Calculated properties

| compound | space group | system | functional | remark | result |
|---|---|---|---|---|---|
| t-HfO2 (001) slab in vacuum (P42/nmc, 6 cation layers) | - | indexed on a 3.6 × 3.6 × 5.2 Å cell, at +1.5% biaxial strain, bare | HSE06 on r2SCAN+rVV10 geometries | this method missed its lab check; it may have no barrier to the lower form; only metastable; the k-mesh can miss a band edge | ionization energy from the bulk VBM averaged over both surfaces 8.75 eV |
| gas-phase DEA reaction ReO2 + e⁻ → ReO⁻ + O | - | - | PBE0-D3(BJ)//ωB97X-D3(BJ) | not checked against measurements | 0 K thermochemical limit for the reaction 5.20 eV |
| gas-phase dissociative ionization e⁻ + AlBr3(SMe2) → AlBr2(SMe2)⁺ + Br + 2 e⁻ | - | - | PBE0-D3(BJ)//ωB97X-D3(BJ) | not checked against measurements | 0 K thermochemical limit for the reaction 10.42 eV |
| bixbyite In2O3 | - | In vacancy (V(In)), charge +1, spin 1, on the In site with 6 O at a mean 2.19 Å, about C1 symmetry, nucleus: In with 6 O at 2.07 to 2.29 Å, 2.29 Å from the atom with the most spin | PBEsol on HSE06 geometries | a lower, rearranged state exists; the state is in doubt | net unpaired spin inside the atomic Voronoi polyhedron -0.004 electrons |
| gas-phase dissociative electron attachment e⁻ + NEtMe → MeN=CH2 + CH3⁻ | - | parent molecule: ethylmethylaminyl radical | ωB97M-V//ωB97X-D3(BJ) | not checked against measurements | 0 K thermochemical limit for the reaction 0.99 eV |
| TiAl3 | I4/mmm | Mg on Al's site, the lowest of the inequivalent sites, rich limits set by the pure elements or spontaneous vacancies, ignoring other compounds | PBEsol on r2SCAN geometries | not checked against measurements | dissolution energy of Mg from bulk Mg (Ti-rich) 0.48 eV; dissolution energy of Mg from bulk Mg (Al-rich) 1.02 eV |
| gaseous tBuF | - | name: tert-butyl fluoride | binary-encounter-Bethe (BEB) theory on Hartree-Fock orbitals with an ωB97M-V threshold | not checked against measurements | energy of the electron-impact ionisation cross-section maximum 84 eV |
| B substituting for one Sc atom in the outermost atomic layer of Sc-terminated ScSi(010) | - | axes c < a < b, B relaxes off the site | BEEF-vdW on rescaled rev-vdW-DF2 geometries | the same calculation in rev-vdW-DF2 missed its lab check on pure metals; reference state: run without spin, though it may be magnetic | segregation energy relative to the equivalent site 4.8 Å below the surface (negative if this site is favored) -0.66 eV |
| an O vacancy near the interface of amorphous Al2O3 on amorphous In3GaZn2O8 | - | 1.4 Å into the amorphous Al2O3 from interface 2, at a site bonded to 3 Al | HSE06 | one site in one model; a nearby site is lower; a lower state of another sort isn't counted; includes a wider rearrangement of the stack; not converged with the cell's size; a lower structure may be missing; this method missed its lab check | effective electron correlation energy, U_eff, of the defect in charge state +1 -1.33 eV |
| gaseous GeCl3(NHMe) | - | name: trichloro(methylamino)germane | ωB97X-D3(BJ) | - | ZPE 1.617 eV |
| H2O* + I* → HI* + OH* on Rh(111) | - | - | rev-vdW-DF2 | - | d_TS(O-H), breaking bond 2.14 Å; TS H···I distance (bond formation) 1.70 Å; TS imaginary mode frequency with a frozen slab (absolute value) 45 1/cm; net adsorbate charge at the transition state from Bader analysis -0.20 e; zero-point energy correction to the forward activation energy -0.14 eV |
| indium gallium zinc oxide (InGaZnO4) | P2/m | substitutional Cr impurity at the Ga site (Cr(Ga)), with its cations ordered, in its lowest form at each charge | HSE06 | the supercell may bias an open shell's anisotropy; not checked against measurements | formation energy relative to the unstrained crystal at -1.5% hydrostatic volume strain, charge +1, Fermi energy at the valence band edge 12 meV; formation energy relative to the unstrained crystal at +1.5% hydrostatic volume strain, charge +1, Fermi energy at the valence band edge -11 meV; ΔE_form (-2% biaxial strain, (001) plane, q = +1, E_F at VBM) -120 meV; ΔE_form (+2% biaxial strain, (001) plane, q = +1, E_F at VBM) 107 meV; ΔE^f (q = +1, E_F = E_v, σ ∥ [100], ε = -1%) -10 meV; ΔE^f (q = +1, E_F = E_v, σ ∥ [100], ε = +1%) 8 meV |